With r2SCAN, we obtain for C4H6 in C2/m (-1.5% biaxial strain in the (001) plane) (remark: doubtful) a harmonic average of the effective mass of holes over crystal directions of 1.243 m_e.